Simulation summary

formula	symmetry	case	method	remark	result
TaV2Ga	P4/mmm	-	DFT (LDA)	doubtful: it includes the strain energy of another functional's geometry	enthalpy of formation -0.2 eV atom⁻¹
Hf₅PtZn₄ (101) surface	P4/mmm	9.7 Å film	DFT-HSE06	-	computed E_gap 0.0 eV
Cu₃AsS₄	P4̄3m	vanadium on the As site, 1 in 4	TM	doubtful: it includes the strain energy of another functional's geometry	substitution energy -2.2 eV
CsHSe	P21/m	(110) surface, 10.8 Å film	N12-SX	-	conduction band minimum below the vacuum level 1.2 eV
ScInSe₂	R3̄m	-	DFT-PBEsol	-	bulk modulus B 48 GPa
BaCaMgMoO6	F-43m	-	DFT-r2SCAN	doubtful: the cell and its end members may not have kept one structure	mixing energy relative to Ba₂MgMoO₆ and Ca₂MgMoO₆ in the Fm3̄m structure 19.41 meV atom⁻¹
BaEu₃Ti₄O₁₀	I4/mmm	-	DFT-HSE06	doubtful: it includes the strain energy of another functional's geometry	enthalpy of formation -3.0 eV atom⁻¹
Mn₂InTaO₆	R3	Ta_Mn× defect (6-fold site), 40-atom cell	DFT-HSE06	doubtful: the moment doesn't fit the electron count, so bands are partly filled on this k-mesh	computed width of the largest electronic gap close to EF 1.665 eV; computed energy gap between occupied and unoccupied states 0.000 eV; total magnetization of the cell 4.747 μ_B; highest spin moment of any atom 4.547 μ_B
In8BiAs9	P1	close pair	DFT-PBEsol	doubtful	defect pairing energy (negative when pairing is favourable) 0.027 eV
Sr₂PdAuIn₄	Amm2	-	DFT-r2SCAN	-	computed E_gap 0.0 eV
Y₂HfRh₂ (100) surface	P4/mbm	10.4 Å film	DFT-PBEsol	-	N(E) within ~0.2 eV of EF 1.004 states/eV per atom
MgZr3N	Pmmm	neutral Zr-on-Mg antisite, 30-atom cell	DFT-HSE06	-	N(E) within ~0.4 eV of EF 0.533 states/eV per atom